## aqueous-phase Ge–Ge cleavage reaction of GeH<sub>2</sub>(OH)-GeH<sub>3</sub> (a cluster model for Ge) with F⁻, explicit solvation by 3 further H2O, 1 mol dm⁻³ etchant, by an associative mechanism
PBE0-D3(BJ)/SMD//B3LYP-D4 results
remark: this method missed its lab check; no saddle was found, so a constrained structure stands in for it; in ωB97M-V/SMD it lies below a neighboring minimum, so is no barrier from that side
Gibbs energy of the third transition state relative to the separated reactants (Ge-O forms, 25 °C): 113.8 kJ/mol